First-principles data

Within r2SCANh, Ce₃Zr₅O₁₆ (C222, No. 21) is found to have a ΔHf of -3.71 eV/atom.
Within DFT-HSE06, TiSi₂O₆ (C2/c, No. 15) is found to have a HSE06 differential Raman cross section per unit volume of the most intense peak above 50 cm⁻¹ of 55.8 10⁻⁹ per cm and steradian, a total Raman dS/dΩ (HSE06, non-LO modes with ω > 50 cm⁻¹) of 441.5 10⁻⁹ per cm and steradian, an area of the dominant Raman line normalised to that of the whole spectrum, from the HSE06 hybrid functional of 13 % and a highest zone-centre vibrational wavenumber from HSE06, excluding the LO shift of 1140 cm-1.
Gd3CuO6 (P-1) was studied in DFT-r2SCAN, where its rigidity modulus equals 59 GPa and its elastic modulus equals 155 GPa.
Within DFT-r2SCAN, a (150)-oriented MgNiIn₄ surface (Cmcm, No. 63) (no spin) is found to have a vacuum work function of 4.12 eV.